First-principles data

- cubic AsB, Sb_{B} center, charge state +2, free-carrier scattering neglected, defect concentration 1 × 10²⁰ cm⁻³: r2SCAN + T-matrix and Boltzmann transport (remark: this method missed its lab check on dopants that give free carriers) 200 K lattice thermal conductivity 181 W/(m K), 400 K lattice thermal conductivity 123 W/(m K), 600 K lattice thermal conductivity 98.9 W/(m K)
- gas-phase reaction RuCl2(CO)3 → RuCl2(CO)2 + CO: ωB97M(2)//PBE0-D3(BJ) (remark: not checked against measurements) Δ_rH(298 K) 136.2 kJ mol⁻¹
- amorphous Ga2O3, Ga atom (bonded to 6 O; 3.52 Å from the defect) at interstitial H (charge +1; as a hydroxyl; nearest metals Ga at 2.3 Å, Ga at 2.4 Å, Ga at 2.4 Å, Ga at 2.8 Å and Ga at 3.0 Å): LAK on r2SCAN geometries (remark: such values missed their lab check; a learned potential made the glass) C_Q(⁷¹Ga) -13.1 MHz
- amorphous InZnO_x (In/Zn = 1/3), Zn atom (bonded to 4 O; 3.60 Å from the defect) at an O vacancy holding one H (charge +1; as H on metal; the missing O was bonded to 2 In and 1 Zn; nearest metals Zn at 1.8 Å, In at 2.1 Å, Zn at 2.7 Å, In at 2.7 Å and Zn at 2.9 Å): LAK on r2SCAN geometries (remark: such values missed their lab check; a learned potential made the glass; includes a lasting rearrangement of the glass) electric quadrupole interaction constant C_Q(⁶⁷Zn) -14.6 MHz
- the reaction CH2C* + O* → CHC* + OH* on Pt(111): r2SCAN+rVV10//rev-vdW-DF2 (remark: not checked against measurements) ΔE_rxn (species adsorbed separately) 0.91 eV
- (10-10) LaCl3 surface, reaction La(CO)* + CO(g) → La(CO)2* at a top La atom (originally bonded to 8 Cl), lateral cell area of 1.96 nm²: HSE06-D3(BJ)//r2SCAN+rVV10 (remark: not checked against measurements; a state may be metastable) ligand uptake energy (negative = exothermic) -0.07 eV
- Re_Ta in a-Ta36Si14N50, mean across local environments, one per site: DFT-r2SCAN (remark: not checked against measurements; a learned potential made the glass; the electronic state varies in some hops; only 1 site gave a value; sites were chosen for an easy hop of the host's atom) migration barrier into a neighboring Ta vacancy 1.75 eV, excess activation energy of vacancy-mediated hopping over Ta's own (hop barrier difference less vacancy binding) 1.95 eV
- (100)-oriented 180° domain boundary in polar orthorhombic ZrO2, space group Pca2_1, under -2% biaxial strain in the plane perpendicular to the polar axis, tetragonal pattern retained, polar layers displaced by ½ unit cell: r2SCAN+rVV10 l_av(Zr), domain interior 2.143 Å, average zirconium bond length at the domain wall 2.203 Å, Zr mean bond length (moving domain wall, transition state) 2.187 Å
- [WO(OH)2(H2O)3]2+ (solvent: water), octahedral, S = 0: ωB97M-V/SMD//B3LYP-D4 with 12 explicit outer waters ⟨Σq_IAO⟩ of the outer waters 0.87 e
- free pair of neutral cobalt and hafnium atoms, lowest state found, impact parameter b = 0, vs. E_cm: scalar-relativistic Hartree-Fock (remark: not checked against measurements; lacks spin-orbit coupling, which matters here) minimum approach distance at an energy of 10 eV 1.625 Å, minimum approach distance at an energy of 30 eV 1.304 Å, minimum approach distance at an energy of 100 eV 1.049 Å
- amorphous In-Ga-Zn oxide (In:Ga:Zn = 3:2:1), O atom (bonded to 2 In and 1 Zn at 1.95 to 2.16 Å), defect-free, quenched sample 2: r2SCAN with semicore states (remark: such values missed their lab check; a learned potential made the glass) ¹⁷O C_Q 3.12 MHz
- amorphous multicomponent oxide with In, Ga and Zn cations in a mole ratio of 4:2:3, O atom (neighbours Zn at 1.93 Å (which has 4 O), Zn at 2.01 Å (4 O), In at 2.17 Å (6 O), In at 2.24 Å (6 O)), pristine, quenched model 1, 1 eV broadening, energies calibrated against the measured ZnO peak: LAK with a full core hole on r2SCAN geometries (remark: not checked against measurements; a learned potential made the glass) σ_peak (O K-edge absorption, 1st of 2 peaks) 0.93 Mb, maximum cross-section σ_max of O K-edge absorption peak 2 of 2 1.00 Mb
- Ge dangling bond (backed by two Ge and one Si) with added H near the interface of SiO2 on relaxed Si0.25Ge0.75(001), Si0.25Ge0.75 side of interface 2, d = 0.5 Å: HISS (remark: one site in one model; a lower structure may be missing; the same calculation in HSE06 missed its lab check) binding energy of H relative to a free H atom (positive if bound), charge state 0 before and after binding 3.35 eV, binding energy (BE) relative to gas-phase atomic H (E_F − E_VBM = 0 in Si0.25Ge0.75, positive means bound) 3.35 eV, E_bind(H) (isolated-atom reference, exothermic positive, E_F at midgap of Si0.25Ge0.75) 3.10 eV, binding energy relative to an isolated H atom with the Fermi level at the conduction band minimum of Si0.25Ge0.75 (positive = bound) 2.54 eV
- a single Ag adatom on monolayer MoS2: DFT-PBEsol (remark: the same calculation in r2SCAN+rVV10 missed its lab check on metal adatoms) adatom adsorption energy, E_ads = E(slab+atom) − E(slab) − E(atom) -0.823 eV
- rock-salt PY (Fm-3m), structure optimized with r2SCAN: DFT-r2SCAN average Fermi velocity 6.04 ×10⁵ m/s
- pseudomorphic Ge on Si(001), Ge atom (bonded to 4 Ge at 2.42 Å; 2.2 Å into the Ge from the interface) in a stack: r2SCAN ΔSCF on HSE06 geometries (remark: atoms' shifts narrowly missed their lab check; one small model of the interface) ΔBE(Ge 2p) vs. the mean in the Ge interior 0.02 eV
- a-SiO2 with a surface OH coverage of 4.1 per nm², reaction O-H* + HfCp(NMe2)3 → O-Hf(C5H5)(NMe2)2* + HNMe2 (HfCp(NMe2)3 = (cyclopentadienyl)tris(dimethylamido)hafnium) at a full inhibitor layer of HCOOH (bound by HCOOH + OH* → CHO2* + H2O; 4.1 per nm²), less one molecule per cell,, in-plane cell area 1.45 nm², pressure of the gas 10 Pa: transition-state theory on optB88-vdW//r2SCAN+rVV10 (remark: not checked against measurements; from a constrained structure, not a true saddle; one patch of a glass that a learned potential made; other bonds change too; the slab has a lower form; with estimated vibrations) log10(r_net / s⁻¹) per site at 150 °C, competing reactions neglected 4.1, log10(r_net / s⁻¹) per site at 250 °C, competing reactions neglected 4.1, log10(r_net / s⁻¹) per site at 350 °C, competing reactions neglected 4.0
- ZnF2(110), top Zn atom (originally bonded to 5 F) carrying 1 acac (the surface has 1 F fewer), 1.65 nm² cell: r2SCAN+rVV10 Bader charge q of the zinc atom 1.53 e, sum of the Bader charges of the ligands -0.66 e, outward displacement Δz of the zinc atom 0.18 Å, bond length from the Zn atom to its nearest bonded surface atom 2.05 Å, N_b(Zn–surface), remaining 5
- monoclinic (P21/c) HfO2 with Se on 6.25% of the anion sites, Hf32O60Se4 supercell, zero stress: DFT-r2SCAN (remark: not checked against measurements) ΔE vs. Pca2_1 -70.2 meV per formula unit
- pyridine adsorbed on Si(100)-(2×1), with one H on each dimer atom, adsorbed as the whole molecule, 0.85 per square nanometre: r2SCAN+rVV10 shortest adsorbate-surface N(ads)···Si(surf) contact (non-bonded) 3.52 Å
- B2 AuY (Pm-3m), structure optimized with r2SCAN: LAK + Boltzmann transport with a constant mean free path (remark: the same calculation in r2SCAN missed its lab check) apparent carrier concentration from the magnitude of the mean Hall coefficient at 295 K 12.4 ×10²² cm⁻³, Hall mobility at 295 K normalized to a 1 nm mean free path 0.420 cm² V⁻¹ s⁻¹
- TiN(100) (clean surface), reaction Mo(cht)(CO)3 → C10H7MoO3* + H* (by C-H scission, on the surface's metal atoms; Mo(cht)(CO)3 = tricarbonyl(cycloheptatriene)molybdenum) at a full inhibitor layer of butylphosphonic acid (bound by BuPO3H2 → PC4H10O3* + ½ H2; 5.6 per nm²), less one molecule per cell,, in-plane cell area 1.78 nm², pressure of the gas 10 Pa: transition-state theory on rev-vdW-DF2//r2SCAN+rVV10 (remark: not checked against measurements; from a constrained structure, not a true saddle; its electronic state is in doubt; the final products' energy is unknown; with estimated vibrations) log10(r_net / s⁻¹) per site at 150 °C, competing reactions neglected -52.1, log10(r_net / s⁻¹) per site at 250 °C, competing reactions neglected -42.8, log10(r_net / s⁻¹) per site at 350 °C, competing reactions neglected -36.4
- wet-etch step in which HF in water breaks the Si-O bond of the SiO2 cluster model Si(OSiH3)(OH)2-OSiH3, no further explicit waters, etchant at 1 mol/L, associative path: DLPNO-CCSD(T)/CBS//B3LYP-D4 plus ωB97M-V/SMD solvation (remark: this method missed its lab check) effective activation Gibbs energy at 25 °C (maximum rise above the lowest preceding minimum, reactants included) 110.8 kJ mol⁻¹, log₁₀(k_TST/s⁻¹) per bond (25 °C, [etchant] = 1 M) -6.6
- gas-phase reaction Mo(EtCp)2H2 + H2 → Mo(EtCp)H3 + EtCpH: PBE0-D3(BJ) (remark: not checked against measurements; a ground state's spin is unsure) ΔH_rxn at 298 K 317.0 kJ mol⁻¹, molar reaction entropy Δ_rS_m at 298 K and 1 bar 124 J/(mol K)
- pristine RuAl (110) facet, Br atom (bonded to 2 Ru of the surface) of reacted SiBr4 (split into BrSi (on Ru), 2 × Br (on Al and Ru) and Br (on Ru)), adsorbed at a surface density of 1.00 × 10¹⁴ per cm²: PBEsol ΔSCF on r2SCAN+rVV10 geometries (remark: its lab check passed, but had no case like this; other products may be lower) Br 3d5/2 core-electron binding energy (CEBE) from E_F on a scale anchored to one measured line 69.04 eV
- amorphous Si3N4 with 4.3×10¹⁴ cm⁻² NH2 and 4.3×10¹⁴ cm⁻² NH, reaction N-H* + HfCl4 → N-HfCl3* + HCl at a full inhibitor layer of benzenethiol (bound by PhSH + NH2* → C6H5S* + NH3; 3.4 per nm²), lateral cell area: 1.16 nm²: HSE06-D3(BJ)//r2SCAN+rVV10 (remark: not checked against measurements; its edge-sharing tetrahedra may be unusually reactive; one patch of a glass that a learned potential made; the slab has a lower form) E_TS relative to the separated reactants 1.15 eV, E_TS − E_IS, with the adsorbed state as initial state (IS) 1.72 eV, transition-state destabilization by the inhibitor (positive if raised), inhibited minus uninhibited surface at their respective best sites 2.65 eV, adsorbed-product state energy with respect to the isolated reactants 1.13 eV, ΔE_r for non-interacting reactants going to non-interacting products 1.35 eV
- (100) surface of β-ZrF4, reaction ZrI2* + F* + SiI4(g) → ZrI3* + SiFI3(g) at a top Zr atom (originally bonded to 6 F), lateral cell area of 1.54 nm²: rev-vdW-DF2//r2SCAN+rVV10 (remark: not checked against measurements) ligand uptake energy (negative = exothermic) 0.85 eV
- gas-phase dissociative electron attachment e⁻ + W(iPr)F5 → WF5 + iPr⁻: ωB97M-V//ωB97X-D3(BJ) (remark: not checked against measurements) reaction threshold energy from thermochemistry at 0 K 2.07 eV
- interstitial Cl in amorphous InGaZnO4 of low density (5.24 g/cm³), Fermi level at the conduction band minimum, against ½Cl2: DFT-r2SCAN (remark: a learned potential made the glass; not checked against measurements) standard deviation of the formation energy over sites, charge state -1 0.27 eV
- a single Ru adatom on Mo(211): transition-state theory on r2SCAN+rVV10 (remark: this method missed its lab check on barriers; the program warned about an electronic state; the slab's magnetism may be an artefact; the prefactor is assumed, and may be tenfold off) per-path rate constant for adatom exchange with a surface atom at 25 °C 3.8e-12 s⁻¹, per-path rate constant for adatom exchange with a surface atom at 100 °C 2.4e-07 s⁻¹, per-path rate constant for adatom exchange with a surface atom at 250 °C 0.068 s⁻¹, per-path rate constant for adatom exchange with a surface atom at 400 °C 73 s⁻¹
- aqueous reaction of the OH⁻ anion with Zn(OH)(H2O)2-OIn(OH)2(H2O) (a model cluster for oxides of In, Ga, Zn or Sn, including IGZO and ITO) that breaks the Zn-O bond, hydrolytic pathway, 1 M etchant, 3 added explicit waters: ωB97M-V/SMD//B3LYP-D4 (remark: this method missed its lab check; the change with temperature is unreliable; the metal has fewer neighbors than in many solids, so may react far more easily than its film; the metal may hold too few waters; ωB97M-V's barriers on metals are below measured ones; forms with a further bridge, which can be much lower, were left out) effective activation Gibbs energy at 80 °C (maximum rise above the lowest preceding minimum, reactants included) 48.1 kJ mol⁻¹, log₁₀(k_TST/s⁻¹) per bond (80 °C, [etchant] = 1 M) 5.7
- adsorbate-free W(110), Cl atom (bonded to 3 W of the surface) of the adsorbed product of the step MoOCl4 → MoOCl3* + Cl*, adsorbed at a surface density of 0.88 × 10¹⁴ per cm²: RPBE ΔSCF on r2SCAN+rVV10 geometries (remark: its lab check passed, but had no case like this; not fully relaxed in its magnetic state; the product may have lower forms) Cl 2p3/2 core-electron binding energy (CEBE) from E_F on a scale anchored to one measured line 199.60 eV